Relaxed structures from a DFT study of interstitial H near the interface of SiO2 on Si0.5Ge0.5(001) strained to Si

They can include metastable forms and reference structures, such as a clean host or a free molecule. Learned potentials proposed many of the starting structures, and made any amorphous part.

A periodic cell (Ge44H7O69Si89, charge +1), relaxed in r2SCAN:
209
Lattice="10.8886 0 0 0 10.8886 0 0.5626 0.159 30.5215" pbc="T T T"
O 2.857 8.219 0.069
O 8.412 2.708 0.218
Si 1.498 7.397 0.362
Si 4.462 4.089 0.615
Si 3.954 9.373 0.603
Si 1.315 1.256 0.683
Si 7.316 1.575 0.715
Si 7.493 7.353 0.734
Si 9.094 9.139 0.72
Si 9.454 3.838 0.828
H 2.04 6.003 1.049
Ge 5.617 8.24 1.911
Si 2.821 0.023 1.986
Si 8.298 5.512 1.996
Ge 0.081 8.311 1.99
Ge 0.095 2.641 2.148
Ge 5.773 2.787 2.059
Si 2.977 5.195 2.091
Si 8.264 10.849 2.095
Ge 4.24 6.807 3.338
Ge 4.243 1.386 3.36
Ge 9.721 6.772 3.424
Si 1.517 9.583 3.425
Ge 9.615 1.276 3.545
Si 1.502 4.006 3.474
Si 7.032 4.175 3.486
Si 6.881 9.558 3.465
Si 2.914 2.726 4.83
Si 2.869 8.188 4.758
Si 8.319 8.2 4.78
Si 8.328 2.77 4.862
Ge 0.175 5.401 4.878
Ge 5.572 5.435 4.857
Ge 0.146 10.822 4.92
Ge 5.546 10.892 4.875
Ge 1.55 1.365 6.25
Ge 1.574 6.824 6.231
Ge 6.993 6.838 6.23
Si 4.163 9.515 6.228
Ge 6.968 1.4 6.252
Si 4.199 4.088 6.254
Si 9.665 4.065 6.274
Si 9.616 9.492 6.267
Si 8.306 5.413 7.631
Ge 0.147 8.178 7.649
Ge 5.586 8.218 7.641
Si 2.846 10.845 7.647
Si 8.297 10.871 7.646
Ge 0.167 2.745 7.679
Ge 5.592 2.775 7.669
Si 2.875 5.428 7.656
Ge 4.184 1.361 9.025
Ge 9.654 6.771 9.041
Ge 9.639 1.349 9.074
Si 1.552 4.087 9.065
Si 6.989 4.101 9.07
Ge 4.214 6.812 9.069
Si 1.513 9.526 9.061
Si 6.956 9.557 9.058
Si 8.302 8.176 10.401
Si 2.892 2.749 10.455
Si 8.311 2.758 10.479
Ge 5.609 5.422 10.483
Ge 11.037 5.388 10.463
Si 2.86 8.208 10.461
Ge 11.03 10.847 10.488
Ge 5.558 10.897 10.456
Si 9.599 9.484 11.825
Ge 1.565 1.364 11.863
Ge 6.918 1.41 11.882
Si 4.226 4.075 11.876
Si 9.667 4.07 11.891
Ge 1.544 6.783 11.856
Ge 7.012 6.822 11.877
Si 4.174 9.575 11.862
Ge 10.96 8.119 13.217
Ge 5.589 8.25 13.207
Si 8.221 10.81 13.178
Ge 11.072 2.732 13.273
Si 2.913 5.416 13.263
Si 8.346 5.421 13.293
Si 2.87 10.893 13.328
Ge 5.567 2.8 13.381
Ge 9.604 1.251 14.507
Ge 4.272 6.853 14.629
Si 1.461 9.447 14.557
Si 1.595 4.08 14.662
Si 6.919 9.545 14.677
Ge 4.177 1.399 14.828
Si 7.025 4.154 14.751
Ge 9.646 6.781 14.769
Si 10.938 10.725 15.863
Si 8.38 2.663 15.972
Si 2.805 8.171 15.968
Ge 11.131 5.386 16.102
Ge 5.819 5.715 16.125
Si 8.271 8.242 16.085
Si 3.028 2.997 16.223
Ge 5.621 10.891 16.181
O 1.087 0.899 16.556
Si 10.086 3.606 17.256
Si 7.32 1.168 17.426
Si 4.237 4.603 17.363
Si 1.835 6.584 17.399
Si 3.976 9.609 17.357
Si 9.446 9.756 17.377
Si 0.814 1.997 17.718
O 2.307 2.651 17.712
Ge 6.946 7.19 17.774
O 3.073 5.637 17.909
O 8.417 10.931 17.916
H 3.058 10.563 18.04
O 5.02 3.972 18.642
H 9.656 3.996 18.61
O 6.814 2.008 18.73
O 1.122 7.214 18.719
O 10.005 8.963 18.701
Si 5.336 8.561 18.887
O 11.237 1.179 19.034
Si 6.332 3.405 19.39
O 7.555 4.479 19.415
Si 10.646 7.667 19.449
O 9.606 6.411 19.456
Si 8.023 6.031 19.643
O 5.939 9.852 19.728
O 4.743 7.533 20.029
Si 10.941 1.221 20.621
O 5.869 3.111 20.895
O 11.048 8.125 20.947
O 9.347 1.165 20.971
O 0.686 2.595 21.155
O 7.75 6.343 21.227
Si 5.646 10.409 21.228
O 4.658 0.794 21.297
O 0.715 10.766 21.257
O 3.274 2.979 21.513
Si 4.557 7.671 21.637
Si 4.73 2.349 21.744
O 7.048 10.893 21.844
O 1.595 4.965 21.893
Si 10.939 9.431 21.896
O 3.033 7.275 22
Si 8.605 0.255 22.1
Si 1.791 3.345 22.053
O 4.94 9.196 22.052
O 9.36 9.712 22.147
O 5.511 6.659 22.451
Si 7.015 6.12 22.658
Si 2.332 6.068 22.817
O 7.01 4.564 23.132
O 5.223 2.539 23.28
O 0.778 9.148 23.303
O 8.753 0.99 23.528
O 1.525 2.825 23.559
O 3.48 5.242 23.611
O 7.687 6.996 23.847
O 1.347 6.671 23.941
Si 6.225 3.517 24.098
H 1.996 3.229 24.294
Si 0.657 8.033 24.459
O 10.017 7.695 24.77
Si 8.108 1.223 24.978
O 7.23 2.582 24.954
Si 3.94 5.133 25.143
O 5.365 4.386 25.166
Si 8.558 7.213 25.187
O 7.205 10.814 25.396
O 2.777 4.22 25.827
O 4.052 6.593 25.819
O 1.338 8.581 25.806
O 9.338 1.432 26.012
O 8.641 5.792 25.989
O 7.957 8.368 26.165
O 5.443 8.858 26.197
H 2.785 10.607 26.304
Si 6.896 9.571 26.393
O 0.761 2.721 26.655
Si 4.551 7.691 26.896
Si 2.135 9.441 26.91
Si 10.162 2.245 27.126
Si 2.04 3.591 27.112
O 9.344 3.607 27.484
Si 8.924 5.177 27.454
O 3.263 8.436 27.546
O 3.104 2.638 27.873
O 5.251 4.192 27.917
O 6.942 10.197 27.9
O 5.409 6.875 28.021
O 1.623 4.812 28.086
O 10.144 6.045 28.118
O 1.109 9.959 28.061
O 5.399 1.48 28.202
O 7.584 5.346 28.34
O 10.373 1.211 28.37
Si 4.575 2.835 28.503
Si 6 5.477 28.584
Si 6.194 0.276 28.953
Si 0.546 5.602 28.979
Si 11.032 10.784 29.057
O 1.332 6.898 29.6
O 9.915 9.767 29.672
H 7.77 7.257 29.827
O 5.139 10.27 29.809
O 7.277 0.982 29.922
O 4.477 3.094 30.109
H 2.434 2.32 30.203
O 10.936 4.63 30.159
O 5.72 5.405 30.197
O 0.967 0.328 30.382

A periodic cell (Ge44H7O69Si89, charge +1), relaxed in r2SCAN:
209
Lattice="10.8886 0 0 0 10.8886 0 0.5626 0.159 30.5215" pbc="T T T"
O 8.375 2.651 0.238
Si 4.403 4.119 0.624
Si 1.613 6.998 0.616
Si 1.306 1.227 0.696
Si 7.501 7.324 0.739
Si 9.123 9.092 0.732
Si 4.002 9.38 0.655
Si 7.282 1.529 0.758
Si 9.441 3.763 0.833
Si 2.813 5.368 1.875
Ge 5.625 8.188 1.945
Ge 5.719 2.78 2.049
Si 8.308 5.477 1.988
Ge 0.125 8.238 1.971
Si 2.787 10.873 2.014
Si 8.275 10.808 2.114
Ge 0.098 2.615 2.172
Ge 4.188 6.756 3.32
Ge 4.222 1.373 3.366
Si 1.518 4.067 3.398
Ge 9.705 6.768 3.429
Si 1.489 9.535 3.447
Si 7.016 4.146 3.472
Si 6.873 9.548 3.483
Ge 9.613 1.251 3.561
Si 2.882 2.752 4.789
Ge 5.555 5.42 4.835
Si 2.869 8.163 4.763
Si 8.3 8.18 4.791
Si 8.315 2.752 4.858
Ge 0.166 5.384 4.859
Ge 0.137 10.8 4.936
Ge 5.528 10.883 4.88
Ge 1.546 1.373 6.231
Si 4.188 4.071 6.24
Ge 1.56 6.802 6.228
Ge 6.97 6.816 6.226
Si 4.153 9.499 6.232
Ge 6.96 1.385 6.255
Si 9.657 4.053 6.264
Si 9.605 9.471 6.276
Si 8.296 5.398 7.625
Ge 5.575 8.202 7.644
Si 2.835 10.845 7.636
Si 8.287 10.855 7.65
Ge 0.156 2.732 7.673
Ge 5.58 2.764 7.664
Si 2.867 5.409 7.651
Ge 0.142 8.16 7.652
Ge 4.177 1.349 9.025
Ge 9.643 6.755 9.041
Ge 9.632 1.337 9.074
Si 1.544 4.071 9.063
Si 6.981 4.088 9.067
Ge 4.202 6.796 9.069
Si 1.506 9.521 9.056
Si 6.947 9.541 9.062
Si 8.297 8.162 10.404
Si 2.885 2.736 10.457
Si 8.303 2.747 10.479
Ge 5.602 5.41 10.484
Ge 11.031 5.374 10.463
Si 2.853 8.201 10.459
Ge 11.023 10.835 10.489
Ge 5.551 10.885 10.457
Si 9.594 9.472 11.828
Ge 1.56 1.352 11.867
Ge 6.913 1.398 11.884
Si 4.22 4.062 11.879
Si 9.661 4.058 11.894
Ge 1.538 6.773 11.853
Ge 7.006 6.809 11.881
Si 4.169 9.564 11.865
Ge 10.958 8.108 13.22
Ge 5.586 8.241 13.212
Si 8.218 10.8 13.182
Ge 11.068 2.722 13.278
Si 2.909 5.407 13.263
Si 8.342 5.409 13.297
Si 2.866 10.881 13.333
Ge 5.562 2.787 13.386
Ge 9.602 1.241 14.513
Ge 4.269 6.843 14.633
Si 1.459 9.435 14.564
Si 1.593 4.072 14.666
Si 6.915 9.536 14.684
Ge 4.175 1.386 14.836
Si 7.022 4.142 14.755
Ge 9.645 6.77 14.773
Si 10.938 10.715 15.87
Si 8.376 2.652 15.98
Si 2.804 8.159 15.976
Ge 11.131 5.378 16.11
Ge 5.819 5.707 16.13
Si 8.275 8.236 16.089
Si 3.029 2.99 16.228
Ge 5.617 10.877 16.197
O 1.091 0.886 16.563
Si 10.086 3.595 17.261
Si 7.318 1.158 17.437
Si 4.239 4.596 17.371
Si 1.836 6.575 17.409
Si 3.975 9.588 17.376
Si 9.448 9.75 17.386
Si 0.816 1.988 17.722
O 2.308 2.644 17.718
Ge 6.953 7.184 17.777
O 3.075 5.629 17.922
O 8.417 10.922 17.928
H 3.057 10.54 18.062
O 5.026 3.965 18.65
H 9.665 3.984 18.618
O 6.819 2.001 18.745
O 1.13 7.21 18.733
O 10.011 8.961 18.715
Si 5.349 8.549 18.906
O 0.354 1.172 19.043
Si 6.343 3.406 19.394
O 7.568 4.477 19.411
O 9.617 6.413 19.479
Si 10.657 7.67 19.464
Si 8.032 6.029 19.643
O 5.938 9.858 19.733
O 4.802 7.52 20.075
Si 10.957 1.229 20.629
O 5.889 3.13 20.907
O 9.366 1.177 20.994
O 11.065 8.137 20.962
O 0.704 2.61 21.145
O 7.746 6.335 21.227
Si 5.657 10.425 21.23
O 4.675 0.814 21.304
O 0.733 10.779 21.277
O 3.291 2.999 21.515
Si 4.6 7.686 21.678
Si 4.746 2.369 21.75
O 7.065 10.899 21.838
O 1.615 4.983 21.895
Si 10.958 9.441 21.912
Si 1.805 3.36 22.047
O 3.07 7.289 22.027
Si 8.618 0.261 22.113
O 4.951 9.224 22.07
O 9.379 9.722 22.169
O 5.564 6.716 22.537
Si 7.062 6.132 22.683
Si 2.347 6.083 22.823
O 7.029 4.578 23.163
O 5.227 2.563 23.291
O 0.798 9.165 23.324
O 8.74 0.988 23.547
O 1.531 2.837 23.551
O 3.492 5.264 23.628
O 7.827 6.983 23.838
O 1.343 6.681 23.938
Si 6.232 3.53 24.116
H 2.006 3.234 24.288
Si 0.718 8.059 24.49
O 10.092 7.777 24.914
Si 8.091 1.216 24.996
O 7.22 2.58 24.978
O 5.374 4.409 25.182
Si 3.935 5.125 25.16
Si 8.625 7.223 25.219
O 7.178 10.807 25.412
O 2.778 4.184 25.81
O 1.518 8.585 25.791
O 4.007 6.573 25.884
O 9.322 1.412 26.031
O 8.721 5.806 26.021
O 7.927 8.351 26.164
O 5.411 8.839 26.222
Si 6.875 9.556 26.4
H 2.917 10.589 26.462
O 0.784 2.655 26.643
Si 4.572 7.65 26.94
Si 2.194 9.427 26.98
Si 10.177 2.214 27.129
Si 2.056 3.537 27.097
O 9.396 3.597 27.484
Si 8.987 5.171 27.482
O 3.302 8.395 27.704
O 3.14 2.598 27.841
O 5.295 4.166 27.918
O 6.922 10.163 27.913
O 5.449 6.845 28.045
O 1.642 4.753 28.075
O 1.111 9.907 28.081
O 5.415 1.463 28.233
O 10.201 6.022 28.18
O 7.63 5.326 28.344
O 10.383 1.17 28.364
Si 4.59 2.824 28.511
Si 6.05 5.438 28.602
Si 6.187 0.243 28.972
Si 0.587 5.5 29.032
Si 11.025 10.748 29.073
H 3.376 8.355 29.456
O 9.905 9.736 29.677
O 1.414 6.704 29.758
H 7.752 7.266 29.831
O 5.098 10.226 29.796
O 7.26 0.899 29.972
O 4.445 3.115 30.101
O 10.928 4.458 30.122
H 2.449 2.271 30.211
O 5.764 5.378 30.205
O 0.963 0.3 30.387
O 3.399 8.322 30.46

A periodic cell (Ge44H7O69Si89, charge -1), relaxed in r2SCAN:
209
Lattice="10.8886 0 0 0 10.8886 0 0.5626 0.159 30.5215" pbc="T T T"
O 2.673 8.221 0.103
O 8.392 2.64 0.292
Si 4.108 9.086 0.251
Si 4.397 4.168 0.619
Si 1.623 7.088 0.603
Si 1.409 1.162 0.751
Si 7.267 1.529 0.762
Si 7.519 7.328 0.822
Si 9.143 9.086 0.779
Si 9.479 3.74 0.861
Si 2.798 5.412 1.867
Si 2.937 10.696 1.897
Ge 5.701 2.79 2.045
Si 8.345 5.464 2.013
Ge 0.123 8.222 2.024
Ge 5.648 8.277 1.98
Si 8.266 10.81 2.127
Ge 0.165 2.595 2.172
Ge 4.18 1.33 3.309
Ge 4.226 6.78 3.301
Si 1.551 4.08 3.398
Si 1.543 9.558 3.412
Ge 9.636 1.256 3.548
Si 7.024 4.136 3.471
Ge 9.704 6.779 3.469
Si 6.905 9.544 3.537
Si 2.884 8.166 4.748
Si 2.907 2.742 4.773
Ge 5.558 5.423 4.824
Si 8.321 8.186 4.84
Si 8.332 2.749 4.854
Ge 0.187 5.385 4.865
Ge 0.164 10.788 4.913
Ge 5.531 10.911 4.868
Ge 1.554 1.373 6.215
Si 4.207 4.064 6.232
Ge 1.587 6.807 6.225
Ge 6.971 6.808 6.234
Si 4.165 9.507 6.218
Ge 6.973 1.384 6.254
Si 9.671 4.056 6.261
Si 9.642 9.48 6.291
Si 2.884 5.404 7.645
Si 8.306 5.398 7.626
Ge 5.581 8.208 7.64
Si 2.845 10.848 7.626
Ge 0.17 2.732 7.666
Ge 5.6 2.768 7.663
Ge 0.172 8.161 7.657
Si 8.302 10.856 7.651
Ge 4.189 1.352 9.016
Ge 9.657 6.761 9.036
Ge 9.643 1.343 9.072
Si 1.556 4.071 9.059
Si 6.993 4.089 9.071
Ge 4.21 6.801 9.065
Si 1.526 9.524 9.059
Si 6.958 9.54 9.059
Si 8.308 8.163 10.402
Si 2.897 2.737 10.452
Si 8.315 2.749 10.482
Ge 5.611 5.415 10.481
Ge 11.041 5.375 10.459
Si 2.865 8.202 10.463
Ge 11.032 10.837 10.485
Ge 5.558 10.885 10.453
Si 9.602 9.476 11.826
Ge 1.569 1.353 11.863
Ge 6.92 1.397 11.882
Si 4.227 4.068 11.875
Si 9.671 4.063 11.894
Ge 1.544 6.775 11.853
Ge 7.014 6.811 11.879
Si 4.179 9.567 11.867
Ge 10.963 8.112 13.219
Ge 5.594 8.243 13.212
Si 8.224 10.8 13.183
Ge 11.078 2.724 13.274
Si 2.914 5.408 13.264
Si 8.348 5.412 13.297
Si 2.871 10.884 13.332
Ge 5.568 2.791 13.382
Ge 9.609 1.244 14.511
Ge 4.272 6.848 14.633
Si 1.461 9.44 14.565
Si 1.596 4.073 14.667
Si 6.92 9.537 14.685
Ge 4.177 1.394 14.834
Si 7.025 4.145 14.753
Ge 9.646 6.776 14.773
Si 10.938 10.716 15.87
Si 8.379 2.654 15.976
Si 2.804 8.163 15.977
Ge 11.132 5.382 16.107
Ge 5.82 5.708 16.131
Si 8.269 8.233 16.096
Si 3.027 2.992 16.23
Ge 5.622 10.886 16.192
O 1.085 0.882 16.582
Si 10.083 3.602 17.26
Si 7.322 1.164 17.434
Si 4.238 4.599 17.368
Si 1.834 6.577 17.408
Si 3.978 9.599 17.368
Si 9.444 9.749 17.382
Si 0.81 1.995 17.728
O 2.304 2.648 17.724
Ge 6.945 7.182 17.79
O 3.074 5.631 17.925
O 8.418 10.926 17.931
H 3.063 10.55 18.061
H 9.653 3.989 18.616
O 6.823 2.01 18.741
O 5.023 3.971 18.651
O 1.121 7.203 18.734
O 10.006 8.959 18.711
Si 5.336 8.552 18.901
O 11.233 1.189 19.054
Si 6.333 3.405 19.401
O 7.555 4.481 19.445
O 9.604 6.412 19.485
Si 10.647 7.667 19.462
Si 8.019 6.035 19.671
O 5.935 9.848 19.742
O 4.75 7.53 20.054
Si 10.938 1.231 20.639
O 5.863 3.106 20.902
O 9.346 1.177 20.992
O 11.052 8.135 20.957
O 0.687 2.603 21.172
Si 5.644 10.411 21.239
O 4.651 0.793 21.302
O 7.751 6.348 21.258
O 0.712 10.774 21.272
O 3.271 2.981 21.53
Si 4.562 7.672 21.662
Si 4.727 2.348 21.758
O 7.046 10.902 21.846
O 1.59 4.976 21.897
Si 10.936 9.436 21.912
O 3.035 7.28 22.019
Si 8.601 0.262 22.12
Si 1.79 3.358 22.073
O 4.94 9.201 22.068
O 9.354 9.717 22.147
O 5.519 6.67 22.482
Si 7.021 6.123 22.697
Si 2.322 6.077 22.835
O 7.005 4.559 23.141
O 5.229 2.528 23.288
O 0.774 9.16 23.317
O 8.745 0.988 23.546
O 1.519 2.841 23.575
O 3.463 5.239 23.618
O 1.321 6.685 23.939
O 7.696 6.982 23.89
Si 6.222 3.514 24.115
H 1.965 3.249 24.326
Si 0.653 8.051 24.487
O 10.007 7.737 24.79
Si 8.108 1.222 25.009
O 7.233 2.586 24.962
O 5.348 4.386 25.158
Si 3.917 5.127 25.159
Si 8.561 7.228 25.241
O 7.199 10.82 25.413
O 2.752 4.204 25.816
O 4.019 6.599 25.8
O 1.359 8.593 25.813
O 9.349 1.429 26.019
O 8.684 5.816 26.04
O 5.423 8.864 26.135
O 7.939 8.388 26.193
H 2.796 10.604 26.343
Si 6.859 9.584 26.42
O 0.773 2.68 26.677
Si 4.558 7.694 26.875
Si 2.143 9.44 26.953
Si 2.048 3.565 27.131
Si 10.17 2.221 27.161
O 9.357 3.595 27.476
Si 8.959 5.171 27.507
O 3.278 8.423 27.55
O 3.144 2.623 27.845
O 5.218 4.275 27.88
O 5.492 6.882 27.917
O 6.846 10.204 27.917
O 5.531 1.625 28.124
O 1.636 4.789 28.089
O 1.097 9.953 28.071
O 10.182 6.013 28.181
O 10.356 1.171 28.382
O 7.603 5.32 28.361
Si 4.605 2.895 28.485
Si 6.019 5.508 28.586
Si 6.143 0.36 28.954
Si 0.565 5.511 29.064
Si 11.036 10.762 29.108
O 9.935 9.737 29.72
O 1.33 6.708 29.815
O 4.934 10.599 29.796
O 7.289 0.952 29.93
H 7.753 7.268 29.915
H 5.449 8.333 29.877
O 4.487 3.156 30.077
O 10.897 4.409 30.09
O 5.722 5.446 30.183
H 2.536 2.249 30.292
O 0.97 0.35 30.399

A periodic cell (Ge44H7O69Si89, charge -1), relaxed in r2SCAN:
209
Lattice="10.8886 0 0 0 10.8886 0 0.5626 0.159 30.5215" pbc="T T T"
O 2.852 8.131 0.144
O 8.381 2.631 0.261
Si 4.483 4.116 0.607
Si 1.687 7.042 0.574
Si 3.939 9.272 0.633
Si 1.348 1.238 0.717
Si 7.259 1.523 0.746
Si 7.508 7.32 0.72
Si 9.151 9.082 0.73
Si 9.451 3.753 0.82
Si 2.829 5.349 1.815
Ge 5.635 8.184 1.935
Si 8.312 5.473 1.969
Ge 0.148 8.204 1.961
Si 2.819 10.843 2.009
Ge 5.715 2.756 2.079
Si 8.271 10.794 2.092
Ge 0.108 2.615 2.176
Ge 4.203 6.723 3.286
Ge 4.226 1.345 3.373
Si 1.557 4.065 3.371
Ge 9.713 6.76 3.413
Si 1.493 9.524 3.43
Ge 9.614 1.239 3.541
Si 7.032 4.133 3.463
Si 6.886 9.52 3.471
Si 2.888 8.145 4.732
Si 2.894 2.741 4.781
Si 8.333 2.745 4.849
Ge 0.186 5.372 4.833
Ge 5.562 5.407 4.819
Si 8.315 8.164 4.785
Ge 0.143 10.788 4.918
Ge 5.544 10.859 4.873
Ge 1.55 1.362 6.216
Ge 6.972 1.372 6.239
Si 9.679 4.047 6.25
Si 4.202 4.061 6.23
Ge 1.576 6.793 6.205
Ge 6.977 6.8 6.213
Si 4.162 9.479 6.218
Si 9.616 9.462 6.266
Si 2.877 5.402 7.636
Si 8.31 5.389 7.61
Ge 0.159 8.15 7.634
Ge 5.586 8.19 7.633
Si 2.845 10.833 7.618
Si 8.297 10.847 7.639
Ge 0.17 2.725 7.664
Ge 5.594 2.752 7.651
Ge 4.186 1.34 9.009
Ge 9.655 6.75 9.025
Si 1.517 9.511 9.042
Ge 9.642 1.332 9.062
Si 1.556 4.065 9.053
Si 6.993 4.078 9.053
Ge 4.211 6.789 9.058
Si 6.956 9.532 9.051
Si 2.898 2.731 10.444
Si 2.863 8.195 10.448
Si 8.31 8.156 10.392
Ge 5.559 10.878 10.445
Si 8.314 2.742 10.469
Ge 5.613 5.403 10.47
Ge 11.041 5.37 10.451
Ge 11.033 10.829 10.475
Ge 1.546 6.77 11.844
Si 9.604 9.47 11.817
Ge 1.569 1.347 11.853
Ge 6.921 1.393 11.873
Si 4.231 4.06 11.867
Si 9.67 4.056 11.883
Ge 7.014 6.805 11.867
Si 4.177 9.56 11.856
Ge 10.968 8.109 13.213
Ge 5.595 8.238 13.201
Si 8.228 10.797 13.173
Ge 11.079 2.72 13.264
Si 2.919 5.405 13.254
Si 8.35 5.408 13.288
Si 2.874 10.88 13.323
Ge 5.572 2.787 13.375
Ge 9.613 1.241 14.502
Ge 4.276 6.844 14.626
Si 1.467 9.437 14.559
Si 1.6 4.072 14.656
Si 7.028 4.144 14.747
Si 6.923 9.534 14.674
Ge 4.181 1.389 14.825
Ge 9.649 6.773 14.764
Si 10.944 10.717 15.864
Si 8.386 2.654 15.966
Si 2.814 8.163 15.972
Ge 11.139 5.382 16.098
Ge 5.827 5.712 16.127
Si 8.273 8.232 16.084
Si 3.033 2.992 16.219
Ge 5.627 10.884 16.182
O 1.088 0.882 16.578
Si 10.09 3.601 17.25
Si 7.328 1.164 17.424
Si 4.245 4.598 17.361
Si 1.841 6.577 17.402
Si 3.988 9.599 17.365
Si 9.449 9.748 17.371
Si 0.817 1.997 17.725
O 2.311 2.65 17.71
Ge 6.954 7.188 17.785
O 3.079 5.628 17.914
O 8.424 10.926 17.916
H 3.067 10.555 18.042
O 5.031 3.967 18.64
H 9.657 3.993 18.602
O 6.831 2.012 18.728
O 1.129 7.208 18.724
O 10.014 8.959 18.695
Si 5.351 8.566 18.905
O 0.352 1.203 19.054
Si 6.344 3.407 19.393
O 7.564 4.485 19.42
O 9.615 6.415 19.47
Si 10.656 7.672 19.457
Si 8.03 6.037 19.663
O 5.951 9.866 19.736
O 4.772 7.54 20.053
Si 10.955 1.244 20.645
O 5.882 3.113 20.893
O 11.059 8.148 20.947
O 9.363 1.194 20.999
O 0.709 2.616 21.173
O 7.76 6.35 21.242
Si 5.664 10.428 21.239
O 4.67 0.808 21.298
O 0.728 10.782 21.264
O 3.291 2.997 21.505
Si 4.583 7.686 21.665
Si 4.742 2.364 21.756
O 7.066 10.919 21.844
O 1.618 4.989 21.899
Si 10.951 9.447 21.91
O 3.055 7.293 22.011
Si 8.621 0.279 22.131
Si 1.817 3.371 22.071
O 4.958 9.217 22.061
O 9.37 9.732 22.145
O 5.545 6.691 22.481
Si 7.043 6.127 22.693
Si 2.346 6.093 22.838
O 7.013 4.561 23.117
O 5.229 2.553 23.285
O 0.795 9.169 23.309
O 8.771 1.002 23.555
O 1.565 2.845 23.572
O 3.487 5.271 23.63
O 1.338 6.7 23.932
O 7.743 6.97 23.876
Si 6.228 3.537 24.114
H 2.003 3.257 24.326
Si 0.673 8.064 24.486
O 10.031 7.748 24.786
O 7.238 2.603 24.947
Si 8.124 1.252 25.016
O 5.369 4.424 25.151
Si 3.939 5.161 25.176
Si 8.59 7.219 25.244
O 7.22 10.851 25.42
O 2.778 4.22 25.82
O 4.042 6.619 25.84
O 1.391 8.608 25.805
O 9.351 1.491 26.032
O 8.726 5.83 26.059
O 7.961 8.407 26.149
O 5.425 8.918 26.106
H 2.811 10.636 26.319
Si 6.88 9.587 26.392
O 0.77 2.723 26.685
Si 4.614 7.726 26.898
Si 2.179 9.464 26.934
Si 2.038 3.627 27.136
Si 10.159 2.296 27.178
O 9.342 3.649 27.54
Si 8.843 5.223 27.578
O 3.316 8.471 27.554
O 3.114 2.721 27.918
O 5.508 3.999 27.866
O 5.638 6.995 27.895
O 6.917 10.17 27.911
O 1.536 4.877 28.008
O 1.117 9.983 28.047
O 5.278 1.354 28.231
O 7.478 5.412 28.342
O 10.071 6.065 28.301
O 10.361 1.214 28.386
Si 4.629 2.82 28.503
Si 5.781 5.482 28.659
Si 6.137 0.211 28.982
H 4.251 5.576 28.995
Si 11.41 5.558 29.053
Si 11.046 10.793 29.067
O 9.947 9.765 29.691
O 1.343 6.74 29.804
H 7.772 7.256 29.813
O 5.133 10.157 29.84
O 7.21 0.941 29.95
O 4.541 3.084 30.11
O 10.952 4.427 30.116
H 2.529 2.32 30.292
O 6.072 5.263 30.338
O 0.997 0.356 30.37
